DFT results

According to HISS, the H_i–Ca_Hf pair in monoclinic hafnium(IV) oxide [P21/c] (net spin 0 μB at charge +1 and 1 μB at charge 0, in a metastable form at charge 0) (remark: one charge is never the lowest (negative U); one vibration describes it poorly; such values missed their lab check) has an effective phonon energy (charge +1, along the +1/0 configuration coordinate) of 89 meV, a Huang Rhys factor (charge 0, from the geometry of charge +1) of 120 and an effective phonon energy (charge 0, along the +1/0 configuration coordinate) of 37 meV.